- Li4Sr3CaAs4 (space group P63mc): hybrid DFT (HSE06) theoretical band gap 1.7 eV
- CsScF4 (space group P4/mmm): hybrid DFT (HSE06) theoretical band gap 8.4 eV
- VO2(ClO2) (space group P21): hybrid DFT (HSE06) theoretical band gap 2.6 eV
- KZr2TaS6 (space group P-31m): r2SCAN+rVV10 theoretical band gap 0.0 eV
- AlSiTe3 (space group P-31m): hybrid DFT (HSE06) theoretical band gap 1.7 eV
- BaAsS3 (space group P21/c): hybrid DFT (HSE06) theoretical band gap 3.3 eV
- La2BeO4 (space group P21/c): DD-r2SCANH with spin-orbit coupling theoretical band gap 6.4 eV
- BaB2O4 (space group R3c): DFT (r2SCAN) theoretical band gap 5.5 eV; vs experimental value: band gap = 6.2 eV (β)
- NaMoO3(OH)·H2O (space group P21): hybrid DFT (HSE06) theoretical band gap 3.7 eV
- Zr6RhTe2 (space group P-62m): DFT (r2SCAN) theoretical band gap 0.0 eV
- AlSnO3 (space group P-31m): hybrid DFT (HSE06) theoretical band gap 3.5 eV
- BaZnSb2 (space group P4/nmm): r2SCAN+rVV10 theoretical band gap 0.0 eV
- Cs2AuScI6 (space group P4/mmm): an optimally tuned hybrid with spin-orbit coupling theoretical band gap 2.0 eV
- half-Heusler lithium zinc phosphide: hybrid DFT (HSE06) theoretical band gap 2.1 eV; vs experimental value: band gap = 2.04 eV (direct)
- Ba2HgWO6 (space group R-3): DD-r2SCANH with spin-orbit coupling theoretical band gap 4.0 eV
- BaCaAc2Te4 (space group R-3m): r2SCAN+rVV10 theoretical band gap 0.0 eV